DFT results

compound & space group & theory & result \\
\hline
double perovskite Sr$_2$ErMoO$_6$ & - & r2SCAN+U & Er 5d orbital occupancy per atom 1.3; DOS-weighted average of E − E$_{VBM}$ over occupied Er 5d states -4.08 eV; Mo 4d orbital occupancy per atom 3.5; DOS-weighted average of E − E$_{VBM}$ over occupied Mo 4d states -4.99 eV; O 2p orbital occupancy per atom 5.0; DOS-weighted average of E − E$_{VBM}$ over occupied O 2p states -3.52 eV \\
Ba2Pd5Ag5 & Pmmm & r²SCAN & Ba 5p orbital occupancy per atom 6.0; mean energy of the filled barium 5p states measured from the Fermi level -13.58 eV; Pd 4d orbital occupancy per atom 9.6; mean energy of the filled palladium 4d states measured from the Fermi level -2.12 eV; Ag 4d orbital occupancy per atom 9.9; mean energy of the filled silver 4d states measured from the Fermi level -4.72 eV \\
FeB-type YPt & - & r²SCAN & Y 4d orbital occupancy per atom 2.0; mean energy of the filled yttrium 4d states measured from the Fermi level -2.74 eV; Pt 5d orbital occupancy per atom 9.0; mean energy of the filled platinum 5d states measured from the Fermi level -3.42 eV \\
La$_2$IrAu$_3$Ge$_4$ & #99 & r²SCAN & Au 5d orbital occupancy per atom 9.5; mean energy of the filled gold 5d states measured from the Fermi level -5.16 eV; Ge 4s orbital occupancy per atom 1.5; mean energy of the filled germanium 4s states measured from the Fermi level -8.89 eV; Ge 4p orbital occupancy per atom 2.9; mean energy of the filled germanium 4p states measured from the Fermi level -3.45 eV \\
LuCuSb2 & P4/nmm & r²SCAN & Lu 5d orbital occupancy per atom 2.3; mean energy of the filled lutetium 5d states measured from the Fermi level -3.27 eV; Lu 4f orbital occupancy per atom 14; mean energy of the filled lutetium 4f states measured from the Fermi level -5.70 eV; Cu 3d orbital occupancy per atom 9.8; mean energy of the filled copper 3d states measured from the Fermi level -3.30 eV \\
La$_4$RhPd$_2$ & #8 & r²SCAN & Pd 4d orbital occupancy per atom 9.2; mean energy of the filled palladium 4d states measured from the Fermi level -3.53 eV \\
La3N2 & R-3m & r2SCAN+rVV10 & La 5d orbital occupancy per atom 1.7; mean energy of the filled lanthanum 5d states measured from the Fermi level -2.31 eV; La 4f orbital occupancy per atom 0.2; mean energy of the filled lanthanum 4f states measured from the Fermi level -2.44 eV; N 2p orbital occupancy per atom 3.9; mean energy of the filled nitrogen 2p states measured from the Fermi level -3.24 eV \\
K$_3$NpO$_2$F$_5$ & #88 & r2SCAN+U & O 2p orbital occupancy per atom 4.3; DOS-weighted average of E − E$_{VBM}$ over occupied O 2p states -2.48 eV; F 2p orbital occupancy per atom 5.6; DOS-weighted average of E − E$_{VBM}$ over occupied F 2p states -2.35 eV \\
BaMnSn$_2$F$_8$ & #2 & r2SCAN+U+rVV10 & Sn 5p orbital occupancy per atom 0.9; DOS-weighted average of E − E$_{VBM}$ over occupied Sn 5p states -4.31 eV; F 2p orbital occupancy per atom 5.7; DOS-weighted average of E − E$_{VBM}$ over occupied F 2p states -4.36 eV \\
Ag$_2$Nb$_3$TeSe$_6$ & #38 & r²SCAN & Ag 4d orbital occupancy per atom 9.9; mean energy of the filled silver 4d states measured from the Fermi level -3.85 eV; Nb 4d orbital occupancy per atom 4.2; mean energy of the filled niobium 4d states measured from the Fermi level -2.55 eV; Te 5s orbital occupancy per atom 1.9; mean energy of the filled tellurium 5s states measured from the Fermi level -10.96 eV \\
RbSbH$_2$Cl$_8$ & #2 & r2SCAN+rVV10 & Rb 4p orbital occupancy per atom 6.0; DOS-weighted average of E − E$_{VBM}$ over occupied Rb 4p states -8.77 eV; Sb 5s orbital occupancy per atom 1.3; DOS-weighted average of E − E$_{VBM}$ over occupied Sb 5s states -10.15 eV; Sb 5p orbital occupancy per atom 2.2; H 1s orbital occupancy per atom 0.4 \\
Ba$_5$Ag$_2$AuO & #36 & r²SCAN & O 2p orbital occupancy per atom 5.3; mean energy of the filled oxygen 2p states measured from the Fermi level -3.71 eV \\
ZrCoCuSi$_2$ & #119 & r²SCAN & Si 3p orbital occupancy per atom 3.1; mean energy of the filled silicon 3p states measured from the Fermi level -4.33 eV \\
GaBr & #12 & r2SCAN+rVV10 & Ga 4s orbital occupancy per atom 1.2; DOS-weighted average of E − E$_{VBM}$ over occupied Ga 4s states -6.71 eV; Ga 4p orbital occupancy per atom 1.7; Br 4p orbital occupancy per atom 5.3; DOS-weighted average of E − E$_{VBM}$ over occupied Br 4p states -3.99 eV \\
LaAu2ZnGe & I-4m2 & r²SCAN & Zn 3d orbital occupancy per atom 10; mean energy of the filled zinc 3d states measured from the Fermi level -7.61 eV; Ge 4s orbital occupancy per atom 1.6; mean energy of the filled germanium 4s states measured from the Fermi level -8.85 eV; Ge 4p orbital occupancy per atom 3.2; mean energy of the filled germanium 4p states measured from the Fermi level -3.38 eV \\
Ti3GaH & Pm-3m & r²SCAN & H 1s orbital occupancy per atom 1.2; mean energy of the filled hydrogen 1s states measured from the Fermi level -7.19 eV \\
CoFeCrO$_4$ & #91 & r2SCAN+U & Co 3d orbital occupancy per atom 7.2; DOS-weighted average of E − E$_{VBM}$ over occupied Co 3d states -2.95 eV; Fe 3d orbital occupancy per atom 5.7; DOS-weighted average of E − E$_{VBM}$ over occupied Fe 3d states -6.31 eV; Cr 3d orbital occupancy per atom 4.1; DOS-weighted average of E − E$_{VBM}$ over occupied Cr 3d states -2.34 eV \\
K$_3$V$_3$O$_8$ & #164 & r2SCAN+U & K 3p orbital occupancy per atom 6.0; DOS-weighted average of E − E$_{VBM}$ over occupied K 3p states -12.89 eV; V 3d orbital occupancy per atom 3.0; DOS-weighted average of E − E$_{VBM}$ over occupied V 3d states -4.02 eV; O 2p orbital occupancy per atom 4.9; DOS-weighted average of E − E$_{VBM}$ over occupied O 2p states -3.59 eV \\
Pd$_5$Ge & #12 & r²SCAN & Pd 4d orbital occupancy per atom 9.3; mean energy of the filled palladium 4d states measured from the Fermi level -2.68 eV; Ge 4s orbital occupancy per atom 1.4; mean energy of the filled germanium 4s states measured from the Fermi level -9.39 eV; Ge 4p orbital occupancy per atom 2.6; mean energy of the filled germanium 4p states measured from the Fermi level -4.40 eV \\
Cu$_6$AuGe & #187 & r²SCAN & Ge 4p orbital occupancy per atom 3.4; mean energy of the filled germanium 4p states measured from the Fermi level -4.22 eV \\
CaCuW2O8 & P-1 & r2SCAN+U & Cu 3d orbital occupancy per atom 9.2; DOS-weighted average of E − E$_{VBM}$ over occupied Cu 3d states -3.17 eV; W 5d orbital occupancy per atom 3.0; DOS-weighted average of E − E$_{VBM}$ over occupied W 5d states -4.00 eV; O 2p orbital occupancy per atom 4.9; DOS-weighted average of E − E$_{VBM}$ over occupied O 2p states -2.43 eV \\
MnPuF$_6$·3H$_2$O & #9 & r2SCAN+U & O 2p orbital occupancy per atom 5.0; DOS-weighted average of E − E$_{VBM}$ over occupied O 2p states -5.16 eV; H 1s orbital occupancy per atom 0.3; DOS-weighted average of E − E$_{VBM}$ over occupied H 1s states -8.09 eV; F 2p orbital occupancy per atom 5.6; DOS-weighted average of E − E$_{VBM}$ over occupied F 2p states -4.19 eV \\
Ca$_8$Bi$_4$H$_2$O & #139 & r2SCAN+rVV10 & Bi 6s orbital occupancy per atom 1.8; DOS-weighted average of E − E$_{VBM}$ over occupied Bi 6s states -10.19 eV; Bi 6p orbital occupancy per atom 4.9; DOS-weighted average of E − E$_{VBM}$ over occupied Bi 6p states -1.57 eV; O 2p orbital occupancy per atom 5.4; DOS-weighted average of E − E$_{VBM}$ over occupied O 2p states -4.00 eV \\
Pr2Fe2O3S2 & I4/mmm & r²SCAN & Pr 5d orbital occupancy per atom 1.3; DOS-weighted average of E − E$_{VBM}$ over occupied Pr 5d states -3.90 eV; Fe 3d orbital occupancy per atom 6.3; DOS-weighted average of E − E$_{VBM}$ over occupied Fe 3d states -3.09 eV; O 2p orbital occupancy per atom 4.9; DOS-weighted average of E − E$_{VBM}$ over occupied O 2p states -3.95 eV \\
Na$_3$SbO$_3$ & #217 & r²SCAN & Sb 5s orbital occupancy per atom 1.3; DOS-weighted average of E − E$_{VBM}$ over occupied Sb 5s states -6.18 eV; Sb 5p orbital occupancy per atom 1.8; DOS-weighted average of E − E$_{VBM}$ over occupied Sb 5p states -3.08 eV; O 2p orbital occupancy per atom 5.2; DOS-weighted average of E − E$_{VBM}$ over occupied O 2p states -2.08 eV \\
La$_6$AgGa$_2$ & #71 & r²SCAN & La 5d orbital occupancy per atom 2.2; mean energy of the filled lanthanum 5d states measured from the Fermi level -1.13 eV; La 4f orbital occupancy per atom 0.1; mean energy of the filled lanthanum 4f states measured from the Fermi level -0.79 eV; Ag 4d orbital occupancy per atom 9.7; mean energy of the filled silver 4d states measured from the Fermi level -4.88 eV \\
SrYNi2In4 & Amm2 & r²SCAN & In 5p orbital occupancy per atom 2.4; mean energy of the filled indium 5p states measured from the Fermi level -2.68 eV \\
Cs$_2$Ca$_2$P$_6$O$_{18}$·2H$_2$O & #14 & r²SCAN & Cs 5p orbital occupancy per atom 6.0; DOS-weighted average of E − E$_{VBM}$ over occupied Cs 5p states -5.51 eV; H 1s orbital occupancy per atom 0.3; DOS-weighted average of E − E$_{VBM}$ over occupied H 1s states -6.36 eV; P 3p orbital occupancy per atom 1.1; DOS-weighted average of E − E$_{VBM}$ over occupied P 3p states -5.25 eV \\
Tl3LaSb2Te6 & C2/m & r2SCAN+rVV10 & Tl 6s orbital occupancy per atom 1.9; DOS-weighted average of E − E$_{VBM}$ over occupied Tl 6s states -4.92 eV; Tl 6p orbital occupancy per atom 1.1; La 5d orbital occupancy per atom 1.8; La 4f orbital occupancy per atom 0.2; DOS-weighted average of E − E$_{VBM}$ over occupied La 4f states -1.32 eV \\
La10Ga3Sb3 & P-62m & r²SCAN & Ga 4p orbital occupancy per atom 2.3; mean energy of the filled gallium 4p states measured from the Fermi level -0.86 eV; Sb 5s orbital occupancy per atom 1.5; mean energy of the filled antimony 5s states measured from the Fermi level -9.32 eV; Sb 5p orbital occupancy per atom 3.6; mean energy of the filled antimony 5p states measured from the Fermi level -2.65 eV \\
FeNiCuGe$_2$ & #51 & r²SCAN & Ge 4s orbital occupancy per atom 1.5; mean energy of the filled germanium 4s states measured from the Fermi level -9.42 eV; Ge 4p orbital occupancy per atom 3.0; mean energy of the filled germanium 4p states measured from the Fermi level -4.12 eV \\
Zr$_6$Fe$_2$Au & #71 & r²SCAN & Zr 4d orbital occupancy per atom 3.1; mean energy of the filled zirconium 4d states measured from the Fermi level -1.67 eV; Fe 3d orbital occupancy per atom 6.9; mean energy of the filled iron 3d states measured from the Fermi level -2.05 eV; Au 5d orbital occupancy per atom 9.5; mean energy of the filled gold 5d states measured from the Fermi level -5.27 eV \\